Computed values

Crystal, Symmetry, Method, Energy of formation [eV per atom], experiment
Bi3InTa4O16, P1, r²SCAN, -2.4, -
ZnTe, F-43m, r²SCANh, -0.6, formation enthalpy = -120 kJ/mol (cubic)
Ni7Be, Fm-3m, r²SCAN, -0.1, -
CaGeSe2, P4/mmm, r²SCAN+rVV10, -1.2, -
Y2Rh3Sn5, Cmc2_1, r²SCAN, -0.8, -
InGeTe, R-3m, vdW-DF-cx, -0.1, -
alpha-MnMoO4, -, r²SCAN, -2.1, formation enthalpy = -1192 kJ/mol (298 K)
SiTeS, P21/c, r²SCAN+D4, -0.4, -
Sr5Ta4O15, P-3m1, r²SCANh, -3.3, -
RbPbIO6, P312, HSE, -0.7, -
Ca3N, P6_3/mcm, GGA-PBEsol, -0.6, -
NbSe5, P-1, vdW-DF3-opt2, -0.4, -
ordered Hf0.5Zr0.5N, P4/mmm, r²SCAN, -1.9, -
SrAl2Ge2, P-3m1, r²SCAN, -0.5, -
Sn2O3, R-3, rev-vdW-DF2, -1.6, -
hP12-WB2, -, r²SCAN, -0.3, -
Y2MgGa2, P4/mbm, GGA-PBEsol, -0.6, -
SrTeO4, P21/c, r²SCAN+rVV10, -2.0, -
RbW2O6, R3m, HSE, -2.1, -
PaAs2, P4/nmm, r²SCAN+rVV10, -1.1, -
PdSbAs, Pmn2_1, r²SCAN+rVV10, -0.3, -
ZnCo3Fe8O16, P-4m2, r²SCAN+U, -1.6, -
La2InN, Cmcm, GGA-PBEsol, -1.0, -
SrLa8Ir4, C2/m, r²SCAN, -0.6, -